- intermetallic Ni₄AgCuSn₂ (R-3m), -0.75% biaxial strain in the (10-10) plane: MACE-MPA-0 (machine-learned potential) energy relative to the unstrained cell 0.594 meV/atom, mean in-plane stress, positive in tension -0.874 GPa